[HSE12] Li₂CdSiSe₂STe (Cm) (remark: doubtful: it includes the strain energy of another functional's geometry): energy of mixing from Li2CdSiSe3Te and Li2CdSiS3Te in the Cm structure = -3.328 meV/atom